{"formula": "YAlGe", "sg": "No. 63", "case": "(100) face, 8.1 Å film", "xc": "PET-OMAD-S (machine-learned potential)", "surface energy [J/m^2]": 1.27}
{"formula": "SiO₂", "sg": "No. 33", "case": "(010) face, 10.6 Å film", "xc": "SevenNet-0 (machine-learned potential)", "surface energy [J/m^2]": 1.88, "experiment": "SiO2 (amorphous): mean surface energy 0.26 J/m² (296 K, total surface energy, anhydrous, heat of solution)"}
{"formula": "Mn₃Sn", "sg": "No. 194", "case": "(0001) face, 6.4 Å film", "xc": "RPBE", "remark": "doubtful: it includes the strain energy of another functional's geometry", "surface energy [J/m^2]": 1.45}
{"formula": "Zr₄CrN₅", "sg": "No. 71", "case": "(010) face, 6.8 Å film", "xc": "PBEsol", "surface energy [J/m^2]": 1.48}
{"formula": "Rb₂Pd₃Se₄", "sg": "No. 70", "case": "(010) face, 11.3 Å film", "xc": "PET-OMat-S (machine-learned potential)", "surface energy [J/m^2]": 0.61}
{"formula": "LiF", "sg": "Fm-3m", "case": "(001) surface, 9.8 Å film", "xc": "SevenNet-0+D3(BJ) (machine-learned potential)", "surface energy [J/m^2]": 0.59, "experiment": "LiF (Fm-3m): surface energy 0.34 J/m² (single crystal)"}
{"formula": "CuZn", "sg": "R-3m", "case": "(10-10) surface, 6.0 Å film", "xc": "PBEsol", "surface energy [J/m^2]": 1.33}
{"formula": "Pd₂Au₃", "sg": "No. 12", "case": "(100) face, 12.1 Å film", "xc": "PET-OMat-S (machine-learned potential)", "surface energy [J/m^2]": 1.22}